1. TaMoCo₃Cu (R3m): HSE06 average DOS within approximately ±0.2 eV of the Fermi level 0.513 states/eV per atom, spin polarization near the Fermi level -20.44 %, maximum atom-resolved spin moment 2.156 μ_B
2. Co$_{2}$Ga$_{4}$NiY (R-3m, No. 166): OFR2 average DOS within approximately ±0.2 eV of the Fermi level 0.556 states/eV per atom
3. FeNbO$_{3}$ (R-3c, No. 167): PBEsol average DOS within approximately ±0.2 eV of the Fermi level 0.707 states/eV per atom, spin polarization near the Fermi level -91.21 %, maximum atom-resolved spin moment 3.142 μ_B
4. WIr4 (I4/m), on the lattice of WAu4: LDA average DOS within approximately ±0.2 eV of the Fermi level 1.046 states/eV per atom
5. AgIn$_{2}$NiPd$_{2}$ (P3m1, No. 156): optB86b-vdW average DOS within approximately ±0.2 eV of the Fermi level 0.445 states/eV per atom
6. NbW (Cmmm, No. 65): r2SCAN average DOS within approximately ±0.2 eV of the Fermi level 0.668 states/eV per atom, ⟨v$_{F}$⟩ 7.090 10⁵ m/s, ΔE relative to Cmme -11.77 meV atom⁻¹
7. DyPdCu3Au (R3m): GAM (remark: doubtful) average DOS within approximately ±0.2 eV of the Fermi level 1.831 states/eV per atom
8. Ti2MoSiGe5 (C2): SCAN+rVV10 average DOS within approximately ±0.2 eV of the Fermi level 0.303 states/eV per atom
9. Co$_{2}$Ni$_{3}$Ru (P3m1, No. 156): r2SCAN average DOS within approximately ±0.2 eV of the Fermi level 1.146 states/eV per atom, spin polarization near the Fermi level -48.53 %, maximum atom-resolved spin moment 1.950 μ_B
10. As$_{4}$Ca$_{2}$Ir$_{3}$ (P4mm, No. 99), -1.5% uniaxial strain parallel to [001]: TM average DOS within approximately ±0.2 eV of the Fermi level 0.394 states/eV per atom, energy relative to the unstrained structure 1.457 meV atom⁻¹, longitudinal stress in uniaxial tension (+) or compression (−) -1.676 GPa
11. In3P2Sb (I4/mmm), at 1 GPa: PBEsol average DOS within approximately ±0.2 eV of the Fermi level 0.498 states/eV per atom
12. AsC$_{2}$SnTa$_{4}$ (P-6m2, No. 187): HSE06 average DOS within approximately ±0.2 eV of the Fermi level 0.311 states/eV per atom
13. In$_{2}$O$_{4}$Pb (R-3m, No. 166): r2SCAN average DOS within approximately ±0.2 eV of the Fermi level 0.111 states/eV per atom
14. Ru$_{3}$Si (Fm-3m, No. 225): LDA average DOS within approximately ±0.2 eV of the Fermi level 1.548 states/eV per atom, ⟨v$_{F}$⟩ 2.234 10⁵ m/s, spin polarization near the Fermi level 7.93 %, maximum atom-resolved spin moment 0.668 μ_B
15. S$_{3}$SeTi$_{2}$ (Pm, No. 6): revTPSS average DOS within approximately ±0.2 eV of the Fermi level 0.181 states/eV per atom
16. BIr (Cmcm, No. 63), under biaxial strain of -1.5% in the (010) plane: HSE06 average DOS within approximately ±0.2 eV of the Fermi level 0.078 states/eV per atom, energy relative to the unstrained structure 10.38 meV atom⁻¹, average of the two in-plane principal stresses (tension taken as positive) -9.919 GPa